Calculated properties

When amorphous SiO2/largely crystalline HfO2 with an oxide layer of 50% Eu and 50% Lu, at 10.9×10¹⁴ cations/cm² is calculated with r2SCAN (remark: a learned potential made the glass; this method failed its lab check), the threshold shift is -0.545 V, the added thickness is 3.860 Å and the energy per cation from its crystalline oxide is 0.053 eV.
When tetragonal LaOCl (001) on a hexagonal Co (10-10) substrate is calculated with r²SCAN+rVV10 (remark: an idealized interface; this method failed its lab check), the inverse interface capacitance with frozen ions is -1.1 m²/F and the added equivalent oxide thickness with frozen ions is -0.4 Å.
We ran r²SCAN+rVV10 with HSE06 band edges on a cubic MgCu$_2$ (110) contact on orthorhombic BeSiN$_2$ (010) (remark: this method failed a lab check: a barrier's change between two metals on one substrate) and found that its electron barrier is 3.49 eV and its hole barrier is 3.01 eV.
When Y0.5Bi0.5LuO3/SrZrO3 on Y0.5Bi0.5LuO3(001) is calculated with a dielectric-dependent hybrid with spin–orbit coupling, the hole barrier from the first layer into the second is 1.359 eV, the theoretical first layer's gap is 4.124 eV and the theoretical second layer's gap is 5.924 eV.